reaction Rh(acac)(cod)* → Rh(acac)* + cod* on Rh(111) precovered with 10.2 H per nm², 1.57 nm² cell, acac: acetylacetonate, cod: 1,5-cyclooctadiene | rev-vdW-DF2 (remark: this method missed its lab check on clean surfaces' barriers; the clean surface's value is doubtful; only an estimate, as no saddle converged) | transition-state destabilization relative to the clean surface, both energies referenced to the gas (positive = less stable): 0.68 eV
reaction H2O* → OH* + H* on Ir(111) precovered with 1.9 hfac per nm², 1.61 nm² cell, hfac: hexafluoroacetylacetonate | optB88-vdW//rev-vdW-DF2 (remark: the same calculation in rev-vdW-DF2 missed its lab check on clean surfaces' barriers; the layer rearranges into a higher form than its reference, and a lower one may exist; the clean surface's cell may differ in width) | transition-state destabilization relative to the clean surface, both energies referenced to the gas (positive = less stable): -0.05 eV
fragmentation of surface-bound SiH3N(CH3)2 into N(CH3)2 and SiH3 adsorbates on Si-terminated Mo3Si(110) after preadsorption of 5.9 × 10¹⁴ I atoms/cm², surface cell area 1.35 nm² | r²SCAN+rVV10//rev-vdW-DF2 (remark: the same calculation in rev-vdW-DF2 missed its lab check on clean surfaces' barriers; the layer rearranges into a higher form than its reference, and a lower one may exist; it binds differently on the clean surface) | transition-state destabilization relative to the clean surface, both energies referenced to the gas (positive = less stable): 2.80 eV
SiH2Cl2* ⟶ SiH2Cl* + Cl* on a 9.0 nm⁻² Cl-precovered, Si-terminated CoSi2(111) surface, surface cell area 1.12 nm² | optB88-vdW//rev-vdW-DF2 (remark: the same calculation in rev-vdW-DF2 missed its lab check on clean surfaces' barriers; the barrier may be too high, as the path starts above the reactants' lowest state; may include a further rebuilding of the surface; the clean surface was searched harder than the layer; it binds differently on the clean surface) | transition-state destabilization relative to the clean surface, both energies referenced to the gas (positive = less stable): 2.81 eV
reaction Ni(iPr-dad)2* → Ni(iPr-dad)* + iPr-dad* on Ni/Si-terminated NiSi(111) precovered with 7.8 Ni per nm², 1.54 nm² cell, iPr-dad: 1,4-diisopropyl-1,4-diazabutadiene | RPBE//rev-vdW-DF2 (remark: the clean surface's value is doubtful; DFT didn't follow the whole path; it binds differently on the clean surface) | transition-state destabilization relative to the clean surface, both energies referenced to the gas (positive = less stable): -0.17 eV
RhCl(CO)2_ads + H_ads → Rh(CO)2_ads + HCl_ads on mixed Al/Rh-terminated RhAl(110) pre-covered with 11.9 H per nm², surface cell area 1.01 nm² | RPBE//rev-vdW-DF2 (remark: the clean surface's value is doubtful) | transition-state destabilization relative to the clean surface, both energies referenced to the gas (positive = less stable): 0.40 eV
dissociation of adsorbed HCHO into adsorbed CH2 and O on Mo(110) at an EtCp precoverage of 2.3 nm⁻², surface cell area 1.75 nm² | RPBE//rev-vdW-DF2 (remark: the clean surface's cell may differ in width) | transition-state destabilization relative to the clean surface, both energies referenced to the gas (positive = less stable): 0.44 eV
reaction H2* + I* → HI* + H* on Al-terminated Al3Ta(110) precovered with 6.5 I per nm², surface cell area 1.4 nm² | RPBE//rev-vdW-DF2 (remark: the layer has a lower arrangement that the search missed; the layer rearranges into a higher form than its reference, and a lower one may exist; only an estimate, as no saddle converged) | transition-state destabilization relative to the clean surface, both energies referenced to the gas (positive = less stable): 1.36 eV
reaction Ru(CH3)Cp(CO)2* → Ru(cyclo[CCHCHCHCH])(CH3)(CO)2* + H* on Ru(0001) precovered with 1.9 (Cp) per nm², surface cell area 1.59 nm² | optB88-vdW//rev-vdW-DF2 (remark: the same calculation in rev-vdW-DF2 missed its lab check on clean surfaces' barriers; the clean surface's value is doubtful) | transition-state destabilization relative to the clean surface, both energies referenced to the gas (positive = less stable): 0.04 eV
dissociation of adsorbed TiI4 into TiI3* and I* on Al-terminated Al3Ti(110) bearing 3.6 CH3CH(CH2)CH3 per nm², surface cell area 1.4 nm² | RPBE//rev-vdW-DF2 (remark: it binds differently on the clean surface) | transition-state destabilization relative to the clean surface, both energies referenced to the gas (positive = less stable): 2.66 eV
the reaction RuCp2* → Ru(Cp)* + (Cp)* on Al-terminated RuAl(100) precovered with 16.1 H per nm², 1.61 nm² cell | r²SCAN+rVV10//rev-vdW-DF2 (remark: the same calculation in rev-vdW-DF2 missed its lab check on clean surfaces' barriers; the saddle is mainly another motion than the bond's breaking; it binds differently on the clean surface; the clean surface's value is doubtful) | transition-state destabilization relative to the clean surface, both energies referenced to the gas (positive = less stable): -1.39 eV
H2* → 2 H* on aluminum/scandium-terminated Al3Sc(111) precovered with 4.3 N(CH3)2* per square nanometre, surface cell area 1.16 nm² | rev-vdW-DF2 (remark: this method missed its lab check on clean surfaces' barriers; it binds differently on the clean surface) | transition-state destabilization relative to the clean surface, both energies referenced to the gas (positive = less stable): 0.02 eV